First-principles data

[r2SCAN+rVV10] unsupported 12-cation-layer (001) slab cleaved from ferroelectric o-HfO₂ (Pca21), c-axis polarization, per 26 Å² cell: 1 extra F⁻ on the positive side, 1 F in place of O on the negative side (remark: not checked against measurements): surface stress along the 5.01 Å cell edge (tensile positive) = 2.19 N/m, surface stress component perpendicular to the 5.01 Å axis (positive in tension) = -0.34 N/m, absolute value of the shear surface stress τxy with x parallel to the 5.01 Å lattice vector = 2.58 N/m